Simulation summary

crystal & space group & system & functional & remark & result \\
\hline
MoCu$_5$ & P4/mmm & (110) facet, 7.2 Å film & r²SCAN & - & D(E) averaged from about 0.2 eV below to about 0.2 eV above E$_F$ 0.504 states/eV per atom \\
La$_2$RhNi$_3$Si$_4$ & P$\bar{4}$m2 & neutral La$_\text{i}$ defect, 30-atom cell & WC & - & D(E) averaged from about 0.4 eV below to about 0.4 eV above E$_F$ 0.496 states/eV per atom \\
Mg$_2$Cd$_5$HgTe$_8$ & Cm & - & r²SCAN & - & lattice parameter a 16.02 Å; cell length b 9.240 Å; cell parameter along the c axis 8.005 Å; lattice angle β of the conventional cell 109.5 degrees \\
CeSi2 & I41/amd & (110) surface, 7.1 Å film & MACE-MPA-0 (machine-learned potential) & - & specific surface energy 1.0 J m-2 \\
Sr$_4$HfCoO$_8$ & Cmmm & neutral V$_\text{O}$ defect (next to 1 Hf), 28-atom cell & r²SCAN+rVV10 & - & net μ$_{spin}$ per cell 8 μ_B; highest spin moment of any atom 3.011 μ_B \\
ZrAuAl2 & - & (001) film, about 13 Å thick (on the ordered crystal's own axes), with Ga for the outermost Al & HSE06 & - & D(E) averaged from about 0.2 eV below to about 0.2 eV above E$_F$ 0.515 states/eV per atom \\
Y6BiSe5 & C2/m & (010) surface, 6.1 Å film & r²SCAN+SOC & doubtful: it includes the strain energy of another functional's geometry & specific surface energy 0.9 J m-2 \\
MgRhZn & I4mm & Cd substituting for Mg, 1 in 9 & HSE06 & - & D(E) averaged from about 0.4 eV below to about 0.4 eV above E$_F$ 0.221 states/eV per atom \\